formula & system & theory & remark & result \\
\hline
6-layer stack of BN in Ab Ca Ab Bc Ab Bc stacking & sites lettered from the bottom, anions in capitals & optB86b-vdW & not checked against measurements & energy of the valence band top measured from the vacuum level above -5.769 eV; E$_{C}$ − E$_{vac}$,top -1.589 eV \\
heterobilayer of SnSSe over ZrSe$_{2}$, stacked AbC AcB, with atomic planes S, Sn, Se from the bottom up in the upper layer & sites lettered from the bottom, anions in capitals, strained to a common lattice & HSE06 on r2SCAN+rVV10 geometries & not checked against measurements & E$_{v}$(Γ) vs. top-surface vacuum level -5.801 eV; layer 1 character of the valence-band maximum (bottom layer = 1) 100 %; layer 2 character of the valence-band maximum (bottom layer = 1) 0.00 %; conduction band minimum at M relative to the top vacuum level -4.923 eV; CBM weight on layer 1 from the bottom 1 %; CBM weight on layer 2 from the bottom 99 % \\
AbbA/CaaC/AccA/CbbC-stacked 4-layer GaS & sites lettered from the bottom, anions in capitals & rev-vdW-DF2 with spin-orbit coupling & not checked against measurements & valence band edge E$_{v}$ relative to the upper vacuum level (at fractional position 0.07 along the line from Γ to K) -5.925 eV; layer 1 character of the valence-band maximum (bottom layer = 1) 14 %; layer 2 character of the valence-band maximum (bottom layer = 1) 36 %; layer 3 character of the valence-band maximum (bottom layer = 1) 36 %; layer 4 character of the valence-band maximum (bottom layer = 1) 14 %; conduction band minimum at Γ relative to the top vacuum level -4.180 eV \\